First-principles data

According to HSE06, a (V_O + 2H) defect near the interface of SiO2 on the polar surfaces of GaN (interface 1, GaN (0001) (Ga face)/amorphous SiO2, d = 0.7 Å into the SiO2) (remark: one site in one model; a metastable level; the passivant doesn't stay bonded at the defect; this method missed its lab check) has a trap energy ET − EV for the +4/+3 transition, with respect to the GaN valence band of 1.90 eV.
At the HISS level, interstitial H near the Al2SiO5/GaN(0001) interface (Al2SiO5/GaN(000-1) (N face) interface 2, 0.3 Å into the GaN, 1 N bonded at q = +1, 1 Si bonded at q = -1) (remark: one site in one model; the same calculation in HSE06 missed its lab check) shows a trap energy ET − EV for the +1/-1 transition, with respect to the GaN valence band of 3.40 eV.